First-principles data

α-cristobalite SiO2(101) with single silanols (one OH per surface Si) at 4.9 per nm², reaction O-Co(C5H5)* + MeOH → O-Co(OMe)* + CpH (co-reactant's ligand exchange; following O-H* + CoCp2 → O-Co(C5H5)* + CpH; the grafted Co is bonded to one O and one OH of the surface), 1.63 nm² cell by transition-state theory on rev-vdW-DF2//r2SCAN+rVV10 (remark: r2SCAN+rVV10 missed its lab check on barriers; a spin crossing wasn't calculated; its electronic state is in doubt; the products lie above the transition state; the reference surface isn't in its lowest form; the reference surface relaxed to a lower form) => log10 k_ads→TS (k in s⁻¹) at 100 °C -6.8, log10 k_ads→TS (k in s⁻¹) at 200 °C -2.7, log10 k_ads→TS (k in s⁻¹) at 300 °C 0.0, log10 k_ads→TS (k in s⁻¹) at 400 °C 2.0
amorphous Si3N4 with 4.3 NH2 and 4.3 NH per nm², etch step (*N)2(*NH)Si(NH2) + HCl(g) → (*N)2(*NH)SiCl + NH3(g) (HCl replacing NH2), at the Si that starts bonded to N at 1.71, N at 1.71, N at 1.81 and N at 1.85 Å, whose 1.71 Å bond breaks, 1.16 nm² cell by transition-state theory on HSE06-D3(BJ)//r2SCAN+rVV10 (remark: r2SCAN+rVV10 missed its lab check on barriers; a higher saddle may lie on the way; a proton is already shared or passed in the adsorbed state; its edge-sharing tetrahedra may be unusually reactive; one patch of a glass that a learned potential made; one site of one small amorphous model; the saddle covers only a later part of the step; the surface is metastable, as it has a lower form) => log10 of the elementary-step rate constant in s⁻¹ from the adsorbed state at T = 25 °C -16.1, log10 of the elementary-step rate constant in s⁻¹ from the adsorbed state at T = 250 °C -3.7, log10 of the elementary-step rate constant in s⁻¹ from the adsorbed state at T = 600 °C 2.9